formula & space group & system & functional & tensile surface stress averaged over directions [N/m] \\
\hline
B₂V₃ & P4/mbm & (100) slab, top layer V, then B & r2SCAN & 1.9 \\
CoPt₄ & I4/mmm & (105) slab, top layer CoPt₄, then CoPt₄ & r2SCAN & 3.8 \\
LaRh3B & Pm-3m & (110) surface, ending in half a plane of Rh over LaRhB & r2SCAN & 2.1 \\
alpha-molybdenum disilicide & - & (101) slab, top layer Si, then Mo & r2SCAN & 0.4 \\
YNiAl4 & Cmcm & (112) surface, ending in Al over Ni & r2SCAN & 1.4 \\
Ba₃Cu₂O₅ & Immm & (001) slab, top layer BaO, then CuO & r2SCAN & 1.8 \\
strontium disulfide & I4/mcm & (100) slab, top layer half a plane of Sr, then S & r2SCAN & 0.8 \\
Cd₂Hg₂Se₅Zn & I4̄m2 & (100) slab, top layer Cd2Hg2Se5Zn, then Cd2Hg2Se5Zn & r2SCAN+rVV10 & 0.4 \\